First-principles data

Task: estimate the r²SCAN+rVV10//rev-vdW-DF2 result for the reaction Ru(dmbd)(CO)3* → Ru(CH3C(CH)C(CH2)CH3)(CO)3* + H* on Ru(0001) precovered with 7.5 H per nm² (1.59 nm² cell, dmbd: 2,3-dimethylbutadiene) (remark: the same calculation in rev-vdW-DF2 missed its lab check on clean surfaces' barriers; DFT didn't follow the whole path).
Answer: E$_{TS}$ relative to the gas-phase reactant -3.70 eV and transition-state destabilisation relative to the clean surface, both energies referenced to the gas (positive = less stable) 0.51 eV

Q: What does RPBE//rev-vdW-DF2 give for the reaction Mo(CH2CHCH2)Cp(CO)2* → Mo(cyclo[CCHCHCHCH])(CH2CHCH2)(CO)2* + H* on Mo(110) precovered with 1.1 (Cp) per nm² (1.75 nm² cell)?
A: The E$_{TS}$ relative to the gas-phase reactant is -0.95 eV and the transition-state destabilisation relative to the clean surface, both energies referenced to the gas (positive = less stable) is 0.10 eV.